DFT results

Within DD-PBE0 on HSE06 geometries, F on N's site next to Zn on Ga's site in wurtzite GaN (P63mc) (charge 0, spin 1/2, about C1 symmetry, nucleus: Zn with 3 N at 1.96 to 1.98 Å and 1 F at 2.20 Å, part of the defect, 3.43 Å from the atom with the most spin) (remark: this charge is never the stable one) is found to have an eQV_zz/h (⁶⁷Zn) of 53.8 MHz and a spin-up minus spin-down electron count in the atom's Voronoi cell of 0.026 electrons.
Within r²SCAN on HSE06 geometries, the S–S complex (SO–SO) in wurtzite ZnO (P6_3mc) (charge +1, spin 1/2, about Cs symmetry, nucleus: Zn with 3 O at 1.93 to 1.94 Å and 1 S at 2.34 Å, 2.34 Å from the atom with the most spin, mean of 2 alike) (remark: this charge is never the stable one) is found to have an eQV_zz/h (⁶⁷Zn) of 25.7 MHz and a spin-up minus spin-down electron count in the atom's Voronoi cell of 0.036 electrons.
Within HSE06, the Zn–Y complex (ZnAl–YAl) in α-Al2O3 (R-3c) (charge 0, spin 1/2, about C1 symmetry, nucleus: Zn with 5 O at 1.90 to 2.24 Å, part of the defect, 2.42 Å from the atom with the most spin) is found to have an eQV_zz/h (⁶⁷Zn) of 23.5 MHz, a η of 0.28, a spin-up minus spin-down electron count in the atom's Voronoi cell of 0.013 electrons, a l = 0 projected spin population in the atom's PAW sphere of -0.004 electrons, a p-projected spin magnetization within the atom's PAW sphere of -0.006 electrons and an integrated d spin density inside the atomic PAW sphere of 0.022 electrons.
N on O's site next to Zn on In's site in bixbyite In2O3 (Ia-3) (charge +2, spin 1, on the In site with 6 O at a mean 2.19 Å, about C1 symmetry, nucleus: Zn with 4 O at 1.98 to 2.10 Å and 1 N at 2.21 Å, part of the defect, 2.21 Å from the atom with the most spin) was studied in r²SCAN on HSE06 geometries, where its eQV_zz/h (⁶⁷Zn) equals 40.3 MHz and its spin-up minus spin-down electron count in the atom's Voronoi cell equals 0.032 electrons.
The Zn–N complex (ZnGa–NO) in β-Ga2O3 (C2/m) (charge +3, spin 1/2, on the Ga site with 4 O at a mean 1.84 Å and the O site with 3 Ga at a mean 1.91 Å, about Cs symmetry, nucleus: Zn with 3 O at 1.85 to 1.92 Å, part of the defect, 2.35 Å from the atom with the most spin) was studied in r²SCAN on HSE06 geometries, where its eQV_zz/h (⁶⁷Zn) equals 57.5 MHz and its spin-up minus spin-down electron count in the atom's Voronoi cell equals 0.022 electrons.
The Zn–Li complex (ZnGa–LiZn) in InGaZnO4 (P2/m) (Ga and Zn ordered in rows, charge -1, spin 1/2, about C1 symmetry, nucleus: Zn with 5 O at 1.98 to 2.24 Å, part of the defect, 2.01 Å from the atom with the most spin) was studied in r²SCAN on HSE06 geometries, where its eQV_zz/h (⁶⁷Zn) equals 7.95 MHz and its spin-up minus spin-down electron count in the atom's Voronoi cell equals -0.001 electrons.
Within HSE06, the Zn–Nb complex (ZnSn–NbSn) in rutile SnO2 (P4_2/mnm) (charge +1, spin 1, about C1 symmetry, nucleus: Zn with 4 O at 1.93 to 2.22 Å, part of the defect, 2.32 Å from the atom with the most spin) is found to have an eQV_zz/h (⁶⁷Zn) of 24.3 MHz, a η of 0.41, a spin-up minus spin-down electron count in the atom's Voronoi cell of -0.004 electrons, a l = 0 projected spin population in the atom's PAW sphere of -0.003 electrons, a p-projected spin magnetization within the atom's PAW sphere of -0.005 electrons and an integrated d spin density inside the atomic PAW sphere of 0.006 electrons.